First-principles data

With HSEsol, we obtain for ZnGe (P-1) (fixed AlGe cell) a computed E_g of 0.00 eV.